DFT results

## olivine Mn2GeS4
r2SCAN results
compression modulus: 60 GPa

## rock-salt TiN (Fm-3m)
PBEsol+DMFT at 600 K results
spectral weight on magnetic ions normalised to the total at the poorer edge of the DMFT energy gap, assigned 0 if there is no gap or a broad band sets it: 0.00 %

## CaNi2Ge2 (I4/mmm)
r²SCAN+DMFT at 600 K with a fixed double counting, paramagnetic results
theoretical paramagnetic-phase band gap from dynamical mean-field theory: 0.0 eV
effective mass enhancement from dynamical mean-field theory: 1.20
DMFT Sommerfeld coefficient Cel/T per formula unit: 7.8 mJ/(mol K²)
maximum DMFT instantaneous local moment √⟨m_z²⟩: 0.98 μB
largest long-lived local moment along one axis in paramagnetic DMFT: 0.10 μB

## Mn2RhPb (I-4m2)
r2SCAN results
mass per unit volume: 10.50 g/cm^3
energy above the convex hull of competing phases: 180 meV per atom
cohesive energy of the solid: 3.79 eV atom⁻¹
total DOS at the Fermi energy: 0.40 per eV per atom

## Rb2W2O7 (rubidium ditungstate) (P2_1/c)
G0W0 from HSE06 results
smallest direct quasiparticle gap from G0W0 on top of HSE06: 5.46 eV
minimum direct gap minus fundamental gap (G0W0 on HSE06): 0.64 eV

## Sr2Sn (Pnma), light: 638, lifetime: 1, gap: G0W0, bands: semilocal
G0W0 from r²SCAN, with r²SCAN's spin-orbit correction results
theoretical cell absorber Eg: 0.73 eV

## Rb2Te (dirubidium telluride) (P6_3/mmc)
r2SCAN results
total magnetic moment per atom: 0.0 Bohr magnetons per atom

## Co(NO3)2·2H2O (P2_1/c)
r²SCAN+U+rVV10 results
compression modulus: 29 GPa